compound	symmetry	functional	remark	enthalpy of formation [eV per atom]
monoclinic Zn2OS	#8	r²SCAN	-	-1.23
tetragonal SrCaO2 (strontium calcium oxide)	#123	RPA@r²SCAN	-	-3.09
trigonal Ti2PtS4Se2	#156	LDA	doubtful: it includes the strain energy of another functional's geometry	-1.05
trigonal BaHfSb2O8	#164	SevenNet-0 (machine-learned potential)	-	-2.11
EuLiSF	P4/nmm	r²SCAN	-	-2.73
trigonal ZrPd2P2 (zirconium palladium phosphide)	#164	AM05	-	-0.90
Au10InSn	C2/m	HSE	-	-0.06
orthorhombic ScPdSi (scandium palladium silicide)	#62	LDA	doubtful: it includes the strain energy of another functional's geometry	-1.06